Crystal; Symmetry; Case; Theory; Remark; Result
tetragonal ZnNi6Mn; P4/mmm, #123; -; AM05+SOC; -; "DOS near E_F (about ±0.2 eV) 1.125 states/eV per atom; highest spin magnetic moment among all atomic sites 2.932 μ_B; largest absolute orbital contribution to an atom's magnetic moment 0.023 μ_B"
tetragonal SnTaTi2; P42/mmc, #131; (001) in-plane biaxial strain of -2%; HLE17; -; DOS near E_F (about ±0.2 eV) 1.784 states/eV per atom
cubic Co3Sb; Pm-3m, #221; -; DFT-PBEsol; -; "DOS near E_F (about ±0.2 eV) 1.304 states/eV per atom; average v_F 1.441 10⁵ m/s; arithmetic mean of the Voigt and Reuss shear moduli 122.1 GPa; Hill Young's modulus E_H 310.1 GPa; elastic stiffness constant C11 350.1 GPa; elastic stiffness constant C12 162.6 GPa"
hexagonal SnPdGd; P-62m, #189; -; DFT (LDA); -; "DOS near E_F (about ±0.2 eV) 0.326 states/eV per atom; spin polarization P close to the Fermi level 7.00 %; highest spin magnetic moment among all atomic sites 7.185 μ_B"
SnTiSSe3; Pm; -; rVV10; -; DOS near E_F (about ±0.2 eV) 0.269 states/eV per atom
hexagonal AlNb2N; P63/mmc, #194; (10-10) in-plane biaxial strain of +1.2%; DFT-r2SCAN; -; "DOS near E_F (about ±0.2 eV) 0.269 states/eV per atom; strain energy per atom 4.599 meV/atom; average in-plane stress (tensile positive) 4.381 GPa"
tetragonal FeUAs2; P4/nmm, #129; -; MS-B86bl; -; "DOS near E_F (about ±0.2 eV) 1.264 states/eV per atom; spin polarization P close to the Fermi level 36.13 %; highest spin magnetic moment among all atomic sites 0.701 μ_B"
hexagonal Ni5Ir; P-62m, #189; (0001) in-plane biaxial strain of +0.75%; DFT-HSE06; -; "DOS near E_F (about ±0.2 eV) 0.350 states/eV per atom; spin polarization P close to the Fermi level -41.87 %; highest spin magnetic moment among all atomic sites 0.995 μ_B"
tetragonal Ni8W; I4/mmm, #139; ε_[100] = -2.4%, uniaxial; DFT-PBEsol; -; "DOS near E_F (about ±0.2 eV) 1.202 states/eV per atom; strain energy per atom 6.160 meV/atom; longitudinal stress in uniaxial tension (+) or compression (−) -8.036 GPa"
cubic RuTa3; Pm-3n, #223; -; vdW-DF-cx; -; DOS near E_F (about ±0.2 eV) 0.640 states/eV per atom
CoNiPd2; P-6m2; -; DFT-r2SCAN; doubtful: two programs disagree under PBEsol; DOS near E_F (about ±0.2 eV) 0.977 states/eV per atom
tetragonal ReCrO6; P4/mmm, #123; -; DFT-PBEsol; -; DOS near E_F (about ±0.2 eV) 0.291 states/eV per atom
orthorhombic YLa2SbAs; Pmc21, #26; in the La2YSbP lattice; DFT-PBEsol; -; DOS near E_F (about ±0.2 eV) 0.921 states/eV per atom
tetragonal AlCu2Mo; P4/mmm, #123; -; DFT-PBEsol; -; "DOS near E_F (about ±0.2 eV) 0.290 states/eV per atom; average v_F 6.371 10⁵ m/s; arithmetic mean of the Voigt and Reuss shear moduli 83.05 GPa; Hill Young's modulus E_H 216.3 GPa; elastic stiffness constant C11 273.2 GPa; elastic stiffness constant C12 131.6 GPa"
orthorhombic Bi2Cu3Co3; Amm2, #38; -; vdW-DF2; -; "DOS near E_F (about ±0.2 eV) 1.026 states/eV per atom; spin polarization P close to the Fermi level -62.97 %; highest spin magnetic moment among all atomic sites 1.457 μ_B"
tetragonal CoLaGe; P4/nmm, #129; -; DFT-r2SCAN; doubtful: it relaxed to a cell whose proportions differ from the given one's by over 8%; "DOS near E_F (about ±0.2 eV) 0.612 states/eV per atom; spin polarization P close to the Fermi level -27.33 %; highest spin magnetic moment among all atomic sites 1.465 μ_B; orbital contribution to the magnetic moment of the most magnetic element 0.065 μ_B"
hexagonal ordered Zr3Ge0.5Si0.5; P-6m2, #187; -; DFT-HSE06; -; DOS near E_F (about ±0.2 eV) 0.553 states/eV per atom
monoclinic GaAlCo4La4; C2, #5; in the La4Ru4AlGa lattice; DFT-PBEsol; -; DOS near E_F (about ±0.2 eV) 0.908 states/eV per atom
monoclinic Al5Rh2Hf; Cm, #8; -; DFT-PBEsol; -; DOS near E_F (about ±0.2 eV) 0.495 states/eV per atom
Y4Pd3Pt; P4/mmm; -; DFT (LDA); -; DOS near E_F (about ±0.2 eV) 0.613 states/eV per atom
AgSc2CSn; P4/mmm; on the lattice of MgSc2CSn; DFT-HSE06; -; DOS near E_F (about ±0.2 eV) 0.268 states/eV per atom
β-Sn; I41/amd; -; SG4; -; "DOS near E_F (about ±0.2 eV) 0.458 states/eV per atom; average v_F 13.06 10⁵ m/s"
ZrTiPd2Cu2Al2; P-4m2; +1.5% uniaxial strain along [001]; DFT-PBEsol; -; "DOS near E_F (about ±0.2 eV) 0.461 states/eV per atom; strain energy per atom 0.734 meV/atom; longitudinal stress in uniaxial tension (+) or compression (−) 1.017 GPa"
hexagonal ScSb; P63/mmc, #194; initially wurtzite; DFT-HSE06; -; "DOS near E_F (about ±0.2 eV) 0.070 states/eV per atom; arithmetic mean of the Voigt and Reuss shear moduli 12.69 GPa; Hill Young's modulus E_H 35.28 GPa; relative energy (rocksalt phase = 0) 227.0 meV/atom; Poisson's ratio (Voigt–Reuss–Hill average) 0.390"